Calculated properties

compound, space group, system, functional, remark, result
orthorhombic CaZrO3, Pnma, -, an optimally tuned hybrid (PBE-based), -, tuned share of exact exchange at short range 26.1 %; spread of the Wannier function that it's tuned on 1.19 Å²
Sc2Se, "Pnma, orthorhombic", -, r2SCAN, the magnetic order is undecided, largest atomic moment 0.19 μB; magnetisation 0.12 T; size of the spin polarisation at Fermi level 20 %; lead of parallel spins over the best other order 3 meV per magnetic atom
PbPd2Ca2, "Fdd2, orthorhombic", -, r2SCAN, -, formation energy -0.7 eV per atom
HfTa5Nb6, Immm, -, "the bands' velocities (r²SCAN, with PBEsol's spin-orbit correction)", -, "plasma energy in r2SCAN, with any correction for spin-orbit coupling 6.21 eV"
(3 3 1) InHfPd2 surface, "Fm-3m, cubic", -, r2SCAN, -, work function 4.4 eV
Zn4La3Ge4, "Immm, orthorhombic", -, r2SCAN, -, shear modulus 54 GPa; Young's modulus 133 GPa
Sc2MgS3, "P-3m1, trigonal", -, "r²SCAN, for the best-conducting or the mean polarisation", -, energy of the lowest plasmon for the best-conducting or the mean polarisation 2.47 eV
Pm6HgSe4, Cmcm, -, r²SCAN+rVV10, -, formation energy -1.7 eV per atom
Cd3SeS2, Fdd2, -, "strained cells' levels (r²SCAN, without spin-orbit coupling)", -, electrons' deformation potential 4.0 eV
GeSi2S6, "C2/c, monoclinic", -, r²SCAN+rVV10, -, shear modulus 22 GPa; Young's modulus 53 GPa
CrGeSbO6, P42nm, -, r²SCAN+U, -, volume 10 Å³ per atom
AlMg3La4, "R-3m, rhombohedral", -, r2SCAN, -, width of the hyperbolic range of photon energy 0.00 eV; chroma C* 1; lightness L* 82; redness a* -1; yellowness b* 1; least plasma energy over polarisations 2.28 eV
Ti2PbCaO6, "P4/mmm, tetragonal", -, "r²SCAN with the gap of HSE06, with independent particles", -, highest principal long-wave refractive index 2.43; energy of the single oscillator that stands for its dispersion 6.7 eV
V2U2O11, "P21/c, monoclinic", -, perturbation theory (r²SCAN), -, "electronic permittivity, as AMSET was given it 3.8"
MgCu2SiSeS3, "Cm, monoclinic", -, r2SCAN, -, net magnetic moment 0.0 μB per atom
stannite-type SnMgCu2Se4, -, wavelength: 248, "HSE06 with independent particles, at long wavelengths", -, long-wave refractive index by independent particles on HSE06's bands 2.62; long-wave birefringence by independent particles on HSE06's bands 0.104
CaPbZr2O6, P1, -, r2SCAN, -, volume 14 Å³ per atom
HgZr3O, "Cmcm, orthorhombic", -, r²SCAN+rVV10, -, volume 18 Å³ per atom
Zr2AgCd, P4mm, -, r2SCAN, -, volume 21 Å³ per atom
Sc2SiSe, "R-3m, rhombohedral", -, r2SCAN, -, density 3.96 g/cm³; energy above competing phases 57 meV/atom; cohesive energy 5.13 eV/atom; states at Fermi level 0.17 per eV per atom
Ta3InN4, "Pm-3m, cubic", "wavelength: 633, thickness: 10", PBEsol, -, least plasma energy over polarisations 7.77 eV; ratio of the second-greatest to the greatest of the three principal plasma energies 1; reflectance at 633 nm 90 %; plasmonic quality −ε1/ε2 at 633 nm 4.05; lightness L* 94; redness a* -3
Tl2AgLa, "I4/mmm, tetragonal", -, r2SCAN, -, volume 27 Å³ per atom
MgCu2SiSe4, "I-42m, tetragonal", -, "AMSET without the carriers' screening of phonons (r²SCAN's bands fitted to HSE06's, with spin-orbit coupling)", -, share of polar phonons in the pure crystal's scattering of holes at 600 K 97 %; ratio of the best axis's peak power factor with holes at 600 K by AMSET to the worst axis's at that doping 1.7; peak power factor with holes at 600 K by AMSET along the best axis 21.2 μW/(cm K²); conductivity with 10¹⁹ holes per cm³ at 600 K by AMSET 22 S/cm; mobility with 10¹⁹ holes per cm³ at 600 K by AMSET 14 cm²/(V s)
Ga3In2As3S3, "P31m, trigonal", -, r2SCAN, -, formation energy -0.6 eV per atom